Calculated properties

We ran PBE0-D3(BJ)//ωB97M-V on the gas-phase reaction AlH2F → AlF + H2 (remark: the same calculation in ωB97M-V missed its lab check on main-group barriers) and found that its single-step activation enthalpy at 298 K is 321.5 kJ mol⁻¹. When the HfSe2 (top)/GaSe (bottom) bilayer with antiparallel orientation and AbbA BaC stacking (stacking listed bottom to top, anions in uppercase, layers strained to a common in-plane lattice constant) is calculated with optB86b-vdW (remark: not checked against measurements), the ΔV (top vacuum − bottom vacuum) is -7.5 mV, the interlayer shear frequency ωS in the rigid-layer model is 10.5 cm^-1 and the layer-breathing phonon frequency with the layers treated as rigid is 25.9 cm^-1. We ran optB88-vdW//rev-vdW-DF2 on the CH3CH* → CH2CH* + H* step on the Si-terminated PtSi(011) slab (axes b < a < c) (remark: the same calculation in rev-vdW-DF2 missed its lab check) and found that its forward activation barrier from the adsorbed reactant is 0.41 eV. We ran B3LYP-D4/C-PCM on the reaction of the OH⁻ anion with SiH(OH)2–GeH3 (model compound for SiGe) that cleaves the Si–Ge linkage in water (3 additional explicit water molecules, 1 M etchant, associative mechanism) (remark: this method missed its lab check; ωB97M-V's barriers for Ge and SiGe are far above those from measured etch rates) and found that its Gibbs free energy at 25 °C of the upper point relative to the lower point (points taken from the ωB97M-V barrier) is 58.4 kJ mol⁻¹. We ran PBE0-D3(BJ) on r2SCAN+rVV10 geometries on the reaction Si-O + NH3 → Si-NH2 + H-O of one molecule with one Si-O bond in organosilicate glass (SiCOH) with CH3/Si = 1 (Si22C22O33H66 model) (single site chosen for a low-energy transition state: bond length 1.63 Å, Si under attack with 3 O and 1 C neighbors, departing O with 2 Si neighbors and a bond angle of 140°) (remark: not checked against measurements; the glass is a bond-switching model; other bonds change too) and found that its energy of the unreacted molecule adjacent to the bond vs. the isolated molecule and guest-free glass is 0.14 eV. When a Ru atom (bonded to 4 O) of intact adsorbed RuO4 on Mo(110), with half a layer of O in threefold hollows (2×1) (coverage 0.89 per nm²) is calculated with r2SCAN ΔSCF on r2SCAN+rVV10 geometries (remark: not checked against measurements; partly dissociated, with a bond stretched by over 18%; at best metastable, as a reacted form is lower; a bond of the surface opens; less sure for a transition metal in a compound), the Ru 3d5/2 chemical shift from ruthenium bonded to 4 O in the free RuO4 molecule, vacuum-referenced by adding the adsorbate-free surface's work function is -9.20 eV, the Ru 3d5/2 BE shift due to initial-state effects, relative to Ru with bonds to 4 O in RuO4 vapor, with the adsorbate-free surface's WF added is -5.02 eV and the relaxation contribution to the Ru 3d5/2 chemical shift relative to Ru bonded to 4 O in the free RuO4 molecule, after addition of the adsorbate-free substrate's work function is -4.18 eV. We ran r2SCAN+rVV10 on the etch step *AlCl + HCl(g) → *AlCl-Cl + H (on 1 N) (HCl splitting its H-Cl bond; once the site has reacted with 1 HCl) on unpassivated AlN(10-10) surface (0.93 nm² supercell) (remark: other bonds change too; the product isn't quite the equation's) and found that its zero-point energy correction to the reaction energy relative to the separated reactants is 0.14 eV. We ran HSE06 band edges on the r2SCAN+rVV10 line-up on a shorted capacitor of tetragonal (P4mm) PbTiO3 (001) between Pd(001) electrodes (16 cation planes thick, ending in TiO2 below and PbO above, fcc Pd strained to fit the film, abrupt single-domain model, polarized toward the top interface) (remark: this method missed its lab check) and found that its conduction-band offset from the electrode Fermi level (P away from the interface) is 1.62 eV, its n-type Schottky barrier with polarisation pointing towards the interface is 1.13 eV, its φBp at the interface where P points from the electrode into the film is 1.30 eV and its Φp (P pointing toward the interface) is 1.79 eV. When an O atom (bonded to 1 Ga at 1.88 Å, 1 Zn at 1.91 Å, 1 Cu at 2.09 Å and 1 In at 2.27 Å; bonded to the added Cu; 3.4 Å into the amorphous InGaZnO4 from the interface) at Cu on Ga's site with added H (charge 0; spin moment 1 μB; 1.6 Å into the amorphous InGaZnO4 from the interface) in a stack of amorphous Al2O3 on amorphous InGaZnO4 is calculated with HSE06 ΔSCF (remark: atoms' shifts narrowly missed their lab check; one small model of the interface; the mean of any spin-split line), the core-level shift (CLS) of O 1s from its mean binding energy inside the pristine (defect-free) amorphous InGaZnO4 is -0.33 eV. We ran r2SCAN + a Boltzmann size-effect model on PtAg3 (Pm-3m) ((001) top surface, current along [100], single crystal with fully diffuse surfaces) (remark: not checked against measurements; its bulk resistivity comes from a calculation that missed its lab check) and found that its resistivity of a 5 nm wide square wire at 295 K is 25.2 micro-ohm cm, its resistivity of a 10 nm wide square wire at 295 K is 13.8 micro-ohm cm and its resistivity of a 20 nm wide square wire at 295 K is 8.02 micro-ohm cm. We ran PBE0-D3(BJ)//ωB97X-D3(BJ) on the gas-phase dissociation Si(NMe2)3(OMe) → Si(NMe2)2(OMe) + NMe2 (remark: not checked against measurements) and found that its energy required to break the bond at T = 0 K is 4.05 eV. We ran B2GP-PLYP-D3(BJ)//ωB97X-D3(BJ) on dissociative ionization of gaseous Sn(SiH3)2 to Sn(SiH3)⁺ + SiH3 + 2e⁻ by electron impact (remark: not checked against measurements) and found that its thermochemical reaction threshold ΔE(0 K) is 9.33 eV. We ran r2SCAN on HSE06 geometries on Ti on Si's site in beta-Si3N4 (P63/m) (charge -1, spin 1/2, about Cs symmetry, nucleus: Ti with 4 N at 1.93 to 1.99 Å, part of the defect and with the most spin) (remark: transition-metal guests' couplings missed their lab check; much of the isotropic part may be the PAW potential's error; the orbital term is left out, and may be large; in a test radical the isotropic part was over 25% off the all-electron value) and found that its A_iso(⁴⁷Ti) is 19.3 MHz. When an O atom (neighbours Ga at 1.82 Å (which has 4 O), Ga at 1.86 Å (4 O), In at 2.06 Å (6 O)) in amorphous InGaZnO4 (defect-free, quenched sample 3, 1 eV broadening, energy scale calibrated to ZnO's measured peak) is calculated with r2SCAN with half a core hole (remark: not checked against measurements; a learned potential made the glass), the O K-edge XAS peak cross-section (1st of 3 peaks) is 0.72 Mb, the X-ray absorption cross-section σ at the 2nd of 3 O K-edge peaks is 1.26 Mb and the absolute height of the 3rd of 3 oxygen K-edge absorption peaks is 0.47 Mb. When Hf(GeH3)Cl3(g) dissociating to HfCl3(g) and GeH3(g) is calculated with ωB97M-V//ωB97X-D3(BJ) (remark: not checked against measurements), the energy required to break the bond at T = 0 K is 2.62 eV. We ran r2SCAN molecular dynamics on a recoiling O atom in Si2N2O (sinoite structure, c < b < a, PKA bonded to 2 Si, 200-atom supercell, 0 K, recoil along [0.34 -0.12 -1], 70° from the direction to a bonded neighbor, impact parameter 0.9 Å with the N atom 3.4 Å ahead, single trajectory, PKA energy 10.9 eV) and found that its number of N lattice sites left unoccupied is 0.00, its number of O lattice sites left unoccupied is 1, its number of Si lattice sites left unoccupied is 0.00, its total number of atoms left in interstitial, off-lattice or antisite positions is 1, its number of same-species replacements is 0.00 and its final PKA displacement is 2.2 Å. When O vacancy in amorphous In–Ga–Zn–O with a cation ratio In:Ga:Zn of 3:1:2 (averaged over sites) is calculated with DD-PBE0 (remark: a learned potential made the glass; not checked against measurements; leaves out sites that trap nothing, so probably too deep for the whole film; some of its traps are shallow in r2SCAN, and may ionise in a larger cell), the (2+/0) transition level below the conduction band is 0.00 eV, the +2/0 defect level depth below the conduction band edge (positive = below EC), after any hop to a lower-energy site in each charge state is -0.15 eV and the depth of the +2/0 charge-transition level below the conduction-band minimum, same site for both charge states is 0.17 eV. We ran r2SCAN on r2SCAN+rVV10 geometries on an O atom (bonded to Ru, and to Ir of the surface; one of 3 alike) of intact adsorbed RuO4 on bare Ir(111) surface (areal coverage of 0.98 per square nanometer) (remark: at best metastable, as a reacted form is lower) and found that its Q_Bader of O (ground state) is -0.74 e, its Bader charge on O in the core-hole state, including the charge of the hole is -0.60 e, its gain in QTAIM electron population of the adsorbate due to the core hole (exaggerates the charge transfer) is 0.88 and its peak-to-peak variation of the initial-state oxygen 1s shift among like atoms is 0.11 eV. When the gas-phase reaction CaCp2 + H2O → CaCp(OH) + CpH is calculated with ωB97M(2)//PBE0-D3(BJ) (remark: not checked against measurements), the heat of reaction at 298 K (ΔH, negative if exothermic) is 65.4 kJ mol⁻¹. When the reaction Co(CH3NC(CH2)NCH3)* → Co* + CH3NC(CH2)NCH3* on Si-terminated CoSi2(111) is calculated with r2SCAN+rVV10//rev-vdW-DF2 (remark: the same calculation in rev-vdW-DF2 missed its lab check; no saddle was found on the path), the E_max(proposed path) − E(adsorbed reactant) is 0.06 eV. When the gas-phase dissociative ionization e⁻ + VOBr2 → VBr2 + O⁺ + 2 e⁻ is calculated with ωB97M-V//ωB97X-D3(BJ) (remark: not checked against measurements; unsure, as CCSD(T) disagrees), the thermochemical reaction threshold ΔE(0 K) is 19.23 eV. When Pca2₁ HfO2 with 6.25% Ce on the cation sites ((001) thin film, in-plane biaxial strain -2%, one Hf30Ce2O64 quasirandom supercell, homogeneous ferroelectric switching with the path passing through the tetragonal polymorph) is calculated with LDA (remark: not checked against measurements), the polarization switching barrier is 62.0 meV per formula unit, the end-point energy difference of the switching path (final minus initial) at fixed dopant arrangement is 3.2 meV per formula unit and the Psp (half the switching charge along c) is 58.8 μC/cm2. We ran HISS on Si substituting for In near the a-HfO2/a-In2O3 interface (at a depth of 3.1 Å in amorphous In2O3 from interface 1) (remark: one site in one model; shallow levels aren't counted; includes a wider rearrangement of the stack) and found that its stable charge state at the a-In2O3 VBM is 3 e and its stable charge state at the CBM of amorphous In2O3 is 1 e. When the reaction Al(CH3)Br2* → AlBr2* + CH3* on Al-terminated Al3Ta(110) is calculated with harmonic transition-state theory on optB88-vdW//rev-vdW-DF2 (remark: the same calculation in rev-vdW-DF2 missed its lab check on barriers; no saddle, and the path may rise further), the log10(kf/s⁻¹) at 200 °C is 7.6, the log10(kf/s⁻¹) at 300 °C is 8.5, the log10(kf/s⁻¹) at 400 °C is 9.0, the log10 of the reverse rate coefficient in s⁻¹ per surface site at 300 °C, for unit coverages of the reacting species is 12.8 and the log10 of the reactive sticking coefficient at 300 °C is 0.0.